We ran HSE03 on W2MoSi6 [C222] and found that its calculated band gap is 0.19 eV.